DFT results

With PBEsol, we obtain for Ag2CuPO4 (P1) (+1.6% uniaxial strain along [001]) a mean atomic volume of 13 Å3/atom.